Simulation summary

Formula	Symmetry	System	Functional	Remark	Result
Si	Fd-3m	Au on Si's site at the Frank partial of interstitial type, Burgers vector 1/3⟨111⟩, line along ⟨110⟩, fault plane (111), core structure: 5/7 ring, with every atom fourfold, one defect per 15.4 Å of line	HSE06 on r2SCAN geometries	the same calculation in r2SCAN missed its lab check	binding energy to the dislocation (positive = attractive) at a Fermi level 0.19 eV above the VBM 1.72 eV; binding energy to the dislocation (positive = attractive) at a Fermi level 0.8 eV above the VBM 2.28 eV
GaN	P6₃mc	vacancy on the Ga site at an a+c threading mixed dislocation (TMD), 1/3⟨11-23⟩(1-100) slip system, dislocation line along [0001], lowest-energy core configuration found, 1 defect per 10.4 Å of dislocation length	r2SCAN meta-GGA	this method missed its lab check in Si; the core shifts or is rebuilt, so it depends on the defects' spacing; may not be converged with the cell's size; a neighbour fills the vacancy at the core or in the bulk	defect–dislocation binding energy at midgap EF, q = +1 at the core and q = -1 in the bulk, positive for attraction 5.09 eV; binding energy to the dislocation in charge state +1 (positive = attractive) 6.40 eV; binding energy to the dislocation in charge state 0 (positive = attractive) 5.16 eV; binding energy to the dislocation in charge state -1 (positive = attractive) 5.11 eV; binding energy to the dislocation in charge state -2 (positive = attractive) 4.16 eV; binding energy to the dislocation in charge state -3 (positive = attractive) 3.68 eV